DFT results

* the reaction SiH2Cl2* → SiH2Cl* + Cl* on Ni(111): harmonic transition-state theory on RPBE//rev-vdW-DF2 (remark: it probably has a faster way to split; only an estimate, as no saddle converged; a reactant or product has no intact minimum) log10 of the backward rate constant in s⁻¹ (300 °C, per site at unit coverages) -2.3
* MoF₆* → MoF₅* + F* on Si-terminated tetragonal MoSi₂(112) with 9.7 F/nm² preadsorbed, 1.24 nm² cell: harmonic transition-state theory on optB88-vdW//rev-vdW-DF2 (remark: the same calculation in rev-vdW-DF2 missed its lab check on clean surfaces' barriers; the surface itself rearranges; the layer rearranges into a higher form than its reference, and a lower one may exist; an adsorbed state may be short-lived; it may split as it lands; the barrier may be too high, as the path starts above the reactants' lowest state; may include a further rebuilding of the surface) log10 of the backward rate constant in s⁻¹ (300 °C, per site at unit coverages) 12.5
* *MoOI₃ → *MoOI₂ + *I over Mo(321): harmonic transition-state theory on optB88-vdW//rev-vdW-DF2 (remark: the same calculation in rev-vdW-DF2 missed its lab check on barriers; a bond is so stretched that an adsorbate may be little more than its pieces; the barrier may be too low, as DFT didn't follow the whole path) log10 of the backward rate constant in s⁻¹ (300 °C, per site at unit coverages) 4.0
* cleavage of a bond to H in SiH₂N(C(CH₃)(NCH₃))(CH₃)* forming SiHN(C(CH₃)(NCH₃))(CH₃)* and H* on rhodium (111): harmonic transition-state theory on optB88-vdW//rev-vdW-DF2 (remark: the same calculation in rev-vdW-DF2 missed its lab check on barriers; no saddle was found on the path; a reactant or product has no intact minimum) log10 of the backward rate constant in s⁻¹ (300 °C, per site at unit coverages) 11.2
* formation of surface-bound ethylcyclopentadienyl and SiCl from adsorbed cyclo[C(CH₂CH₃)(SiCl)CHCHCHCH] on the mixed Ni–Si termination of NiSi(111): harmonic transition-state theory on RPBE//rev-vdW-DF2 log10 of the backward rate constant in s⁻¹ (300 °C, per site at unit coverages) 0.7
* dissociation of adsorbed SiCl₄ into SiCl₃* and Cl* on Si-terminated t-WSi₂(112) (tetragonal): harmonic transition-state theory on RPBE//rev-vdW-DF2 (remark: the saddle is mainly another motion than the bond's breaking) log10 of the backward rate constant in s⁻¹ (300 °C, per site at unit coverages) -6.9, log10 of the reaction probability per collision from the gas (300 °C) -12.5
* elementary step Al(CH₃)₃* → Al(CH₃)₂* + CH₃* over the Al/Ni termination of NiAl(110) after deposition of 12.8 Al atoms per nm², 0.94 nm² cell: harmonic transition-state theory on r2SCAN+rVV10//rev-vdW-DF2 (remark: the same calculation in rev-vdW-DF2 missed its lab check on clean surfaces' barriers; an adsorbed state may be short-lived; the surface itself rearranges; no saddle, as the path falls straight to the products; may be too fast, as any rise to the separated fragments isn't counted; a reactant or product has no intact minimum) log10 of the backward rate constant in s⁻¹ (300 °C, per site at unit coverages) 11.0
* decomposition of adsorbed CH₂OH to adsorbed CH₂ and adsorbed OH on Co/Si-terminated CoSi(100): harmonic transition-state theory on r2SCAN+rVV10//rev-vdW-DF2 (remark: the same calculation in rev-vdW-DF2 missed its lab check on barriers; the energy of spin polarization is rev-vdW-DF2's; the slab's lower magnetic state isn't used) log10 of the backward rate constant in s⁻¹ (300 °C, per site at unit coverages) 2.4
* surface decomposition of CH₃NH₂* to CH₂NH₂* + H* on the Si termination of NbSi₂(101̄2): harmonic transition-state theory on optB88-vdW//rev-vdW-DF2 (remark: the same calculation in rev-vdW-DF2 missed its lab check on barriers) log10 of the backward rate constant in s⁻¹ (300 °C, per site at unit coverages) -1.5, log10 of the reaction probability per collision from the gas (300 °C) -7.2
* reaction Al(CH3)2(Cp)* → Al(CH3)2* + (Cp)* on Al-terminated θ-CuAl2(001): harmonic transition-state theory on RPBE//rev-vdW-DF2 (remark: DFT didn't follow the whole path) log10 of the backward rate constant in s⁻¹ (300 °C, per site at unit coverages) 6.1, log10 of the reaction probability per collision from the gas (300 °C) -10.8
* surface decomposition of TaHCl₄* to TaCl₄* + H* on the Al termination of Al₃Ta(110): harmonic transition-state theory on rev-vdW-DF2 (remark: this method missed its lab check on barriers; the program warned about an electronic state) log10 of the backward rate constant in s⁻¹ (300 °C, per site at unit coverages) 9.0
* the reaction SiI2OCH(CH2N(CH3)2)(CH3)* → dmap* + SiI2* on Ni-terminated δ-Ni2Si(100) (axes b < a < c), dmap: 1-dimethylamino-2-propoxide: harmonic transition-state theory on RPBE//rev-vdW-DF2 (remark: a bond is so stretched that an adsorbate may be little more than its pieces; a lower path, on which other bonds change too, may exist) log10 of the backward rate constant in s⁻¹ (300 °C, per site at unit coverages) 4.2
* the reaction Ti(C6H6)2* → Ti(C6H6)* + C6H6* on Al-terminated Al3Ti(110): harmonic transition-state theory on RPBE//rev-vdW-DF2 (remark: DFT didn't follow the whole path) log10 of the backward rate constant in s⁻¹ (300 °C, per site at unit coverages) -4.9, log10 of the reaction probability per collision from the gas (300 °C) -12.6
* surface dissociation step CH₃CH(CH₃)NCH₂* + * → CH₃CH(CH₃)NCH* + H* on Al/Co-terminated CoAl(110): harmonic transition-state theory on optB88-vdW//rev-vdW-DF2 (remark: the same calculation in rev-vdW-DF2 missed its lab check on barriers) log10 of the backward rate constant in s⁻¹ (300 °C, per site at unit coverages) 6.9, log10 of the reaction probability per collision from the gas (300 °C) 0.0
* decomposition of the BO adsorbate to B and O adatoms on mixed Al/Sc-terminated Al₃Sc(111): harmonic transition-state theory on r2SCAN+rVV10//rev-vdW-DF2 (remark: the same calculation in rev-vdW-DF2 missed its lab check on barriers; the surface itself rearranges; an adsorbed atom has sunk below the surface; the saddle has no imaginary mode on a rigid slab) log10 of the backward rate constant in s⁻¹ (300 °C, per site at unit coverages) -0.2
* the reaction SiH3OC(CH3)(CHC(CH3)(O))* → SiH2OC(CH3)(CHC(CH3)(O))* + H* on Si-terminated PtSi(011) (axes b < a < c): harmonic transition-state theory on optB88-vdW//rev-vdW-DF2 (remark: the same calculation in rev-vdW-DF2 missed its lab check on barriers) log10 of the backward rate constant in s⁻¹ (300 °C, per site at unit coverages) 1.6, log10 of the reaction probability per collision from the gas (300 °C) 0.0
* dissociation of adsorbed P2 into 2 adsorbed P atoms on Al/Rh-terminated RhAl(110): harmonic transition-state theory on rev-vdW-DF2 (remark: this method missed its lab check on barriers) log10 of the backward rate constant in s⁻¹ (300 °C, per site at unit coverages) 8.1
* the reaction Ti(CH3CH(CH3)O)3(CH3C(CH3)O)* → Ti(CH3CH(CH3)O)3* + CH3C(CH3)O* on Si-terminated C49-TiSi2(021) (axes a < c < b): harmonic transition-state theory on RPBE//rev-vdW-DF2 (remark: the surface itself rearranges; the barrier may be too low, as DFT didn't follow the whole path) log10 of the backward rate constant in s⁻¹ (300 °C, per site at unit coverages) -1.7
* *NH₃ + *O → *NH₂ + *OH on Cu(111): harmonic transition-state theory on optB88-vdW//rev-vdW-DF2 (remark: the same calculation in rev-vdW-DF2 missed its lab check on barriers) log10 of the backward rate constant in s⁻¹ (300 °C, per site at unit coverages) 9.6
* bond cleavage in Mo(NH₃)Cl* yielding Mo(NH₂)Cl* and H* on the Mo/N-terminated (001) facet of β-phase Mo₂N: harmonic transition-state theory on optB88-vdW//rev-vdW-DF2 (remark: the same calculation in rev-vdW-DF2 missed its lab check on barriers; the program warned about an electronic state) log10 of the backward rate constant in s⁻¹ (300 °C, per site at unit coverages) -2.0
* scission of surface-bound W(C₂H₅)F₅ into surface-bound WF₅ and C₂H₅ on W(110): harmonic transition-state theory on RPBE//rev-vdW-DF2 (remark: only an estimate, as no saddle converged; a reactant or product has no intact minimum) log10 of the backward rate constant in s⁻¹ (300 °C, per site at unit coverages) -2.9
* elementary step Ru(cyclo[C(CH₂CH₂)CHCHCHCHCH])(CHD)* → Ru(CHD)* + cyclo[C(CH₂CH₂)CHCHCHCHCH]* over Ru(101̄5), chd: 1,3-cyclohexadiene: harmonic transition-state theory on RPBE//rev-vdW-DF2 (remark: no saddle, and the path may rise further) log10 of the backward rate constant in s⁻¹ (300 °C, per site at unit coverages) 1.1
* decomposition of adsorbed Ti(HI)NI₂ to adsorbed TiNI₂ and adsorbed HI on N/Ti-terminated TiN(100): harmonic transition-state theory on r2SCAN+rVV10//rev-vdW-DF2 (remark: the same calculation in rev-vdW-DF2 missed its lab check on barriers) log10 of the backward rate constant in s⁻¹ (300 °C, per site at unit coverages) 11.0
* surface decomposition of Ta(CH₃)₃Cl* to Ta(CH₃)₃* + Cl* on the Si termination of TaSi₂(101̄2): harmonic transition-state theory on r2SCAN+rVV10//rev-vdW-DF2 (remark: the same calculation in rev-vdW-DF2 missed its lab check on barriers; the surface itself rearranges) log10 of the backward rate constant in s⁻¹ (300 °C, per site at unit coverages) 1.6